1T-tantalum disulfide, freestanding sheet, 1 layer
functional: PET-OMat-S (machine-learned potential)
remark: doubtful: it includes the strain energy of another functional's geometry
formation enthalpy: -1.04 eV per atom

BaSrTi2O6 (space group I4mm)
functional: SevenNet-0 (machine-learned potential)
formation enthalpy: -3.15 eV per atom

CoNiTi2O6 (space group R3)
functional: DFT (LDA)
remark: doubtful: it includes the strain energy of another functional's geometry
formation enthalpy: -2.37 eV per atom

TiN (titanium nitride)
functional: WC
remark: doubtful: it includes the strain energy of another functional's geometry
formation enthalpy: -1.94 eV per atom
expt.: formation enthalpy = -337.86 kJ/mol (298 K)

C4CrTi2W (space group R-3m)
functional: PET-OMat-S (machine-learned potential)
formation enthalpy: -0.41 eV per atom

GeO4Sn (space group Cmmm)
functional: DFT (r2SCAN)
remark: doubtful: it includes the strain energy of another functional's geometry
formation enthalpy: -1.86 eV per atom

CuMgSb2Sr (space group P3m1)
functional: DFT (PBEsol)
formation enthalpy: -0.45 eV per atom

CoGeNiSi (space group Pmn21)
functional: PET-OMat-S (machine-learned potential)
formation enthalpy: -0.37 eV per atom

Cl12CsSn2Tl3 (space group P-4m2)
functional: DFT (r2SCAN)
formation enthalpy: -1.38 eV per atom

Cr2MgSe4 (space group Fd-3m)
functional: MACE-MPA-0 (machine-learned potential)
formation enthalpy: -0.73 eV per atom

SnSb2S2Te2 (space group R-3m)
functional: DFT (LDA)
remark: doubtful: it includes the strain energy of another functional's geometry
formation enthalpy: -0.14 eV per atom

Bi2InS2SbTe4 (space group Pm)
functional: r2SCAN+D4
remark: doubtful: it includes the strain energy of another functional's geometry
formation enthalpy: -0.35 eV per atom

AsCs4P3Si2 (space group Cm)
functional: DFT (PBEsol)
formation enthalpy: -0.51 eV per atom

CdZrNi2In (space group Cmmm)
functional: LAK
remark: doubtful: it includes the strain energy of another functional's geometry
formation enthalpy: -0.09 eV per atom

3C-silicon carbide
functional: PBE+D3(BJ)
formation enthalpy: -0.33 eV per atom
expt.: formation enthalpy = -64 kJ/mol (3C)

Al2SbAs (space group Pmc21)
functional: PET-OMAD-S (machine-learned potential)
formation enthalpy: -0.26 eV per atom